DFT results

Task: estimate the the study of adsorption in BEEF-vdW (on RPBE's structures) result for the (10-1) surface of HfZr2C2 in C2/c (slab: large).
Answer: BEEF-vdW uncertainty in the adsorption energy of CO 0.42 eV

Q: What does the study of adsorption in BEEF-vdW (on RPBE's structures) give for the (001) facet of LaPt5Ge2 in I4/mmm (slab: large)?
A: The BEEF-vdW uncertainty in the adsorption energy of CO is 0.07 eV.

Q: What does the study of adsorption in BEEF-vdW (on RPBE's structures) give for the (010) surface of MgTi4N5 in Immm?
A: The BEEF-vdW uncertainty in the adsorption energy of CO is 0.15 eV.

Q: What does the study of adsorption in BEEF-vdW (on RPBE's structures) give for the (110) facet of TiTc2 in I4/mmm?
A: The BEEF-vdW uncertainty in the adsorption energy of CO is 0.23 eV.

Task: estimate the the study of adsorption in BEEF-vdW (on RPBE's structures) result for the (20-1) facet of Hf3FeSi3 in C2/m.
Answer: BEEF-vdW uncertainty in the adsorption energy of CO 0.23 eV

Task: estimate the the study of adsorption in BEEF-vdW (on RPBE's structures) result for the (11-20) facet of V6MnGa in R-3m (slab: large).
Answer: BEEF-vdW uncertainty in the adsorption energy of CO 0.20 eV

Task: estimate the the study of adsorption in BEEF-vdW (on RPBE's structures) result for the (110) facet of bcc vanadium (slab: large).
Answer: BEEF-vdW uncertainty in the adsorption energy of CO 0.20 eV

Task: estimate the the study of adsorption in BEEF-vdW (on RPBE's structures) result for the (10-10) facet of NbAu2 in P6/mmm (slab: large).
Answer: BEEF-vdW uncertainty in the adsorption energy of CO 0.20 eV